According to RPBE on r²SCAN geometries, one impact of a neutral 25 eV Br atom on reconstructed, unterminated β-Si3N4(0001) slab (impacting along the normal, in-plane distances 1.78 Å from N (0.8 Å below the top) and 0.46 Å from Si (1.9 Å below the top), at 0 K, when the force on the projectile peaks) (remark: not checked against measurements; one trajectory, not a mean) has a potential energy with respect to the substrate at rest and the projectile at infinite separation of 11.02 eV.
According to RPBE on r²SCAN geometries, one impact of a neutral 50 eV Ar atom on bare Si0.5Ge0.5(100), with buckled dimers (p(2×2)) (incident along the normal, aimed at a point 0.1 Å from the highest Si atom, on a line that passes 0.10 Å from Si 0.9 Å below the top and 1.97 Å from Ge 3.1 Å below the top, slab at 0 K, at the moment of the greatest force on the projectile) (remark: not checked against measurements; one trajectory, not a mean) has a potential energy with respect to the substrate at rest and the projectile at infinite separation of 24.05 eV.
At the RPBE on r²SCAN geometries level, one impact of a neutral 5 eV F atom on Si(100)-(2×1), with one Br on each dimer atom (incident along the normal, aimed at a point 0.1 Å from the highest Si atom, on a line that passes 0.77 Å from Br 2.1 Å above the top and 0.10 Å from Si at the top, slab at 0 K, at the moment of the greatest force on the projectile) (remark: not checked against measurements; one trajectory, not a mean) shows a potential energy with respect to the substrate at rest and the projectile at infinite separation of 2.93 eV.
According to PBEsol on r²SCAN geometries, one impact of a neutral 25 eV F atom on TiN(100) surface without adsorbates (at normal incidence, lateral offsets 1.08 Å from N at the top and 1.12 Å from Ti 0.2 Å down from the top, surface at 0 K, at F_max on the projectile) (remark: not checked against measurements; one trajectory, not a mean) has a potential energy with respect to the substrate at rest and the projectile at infinite separation of 10.14 eV.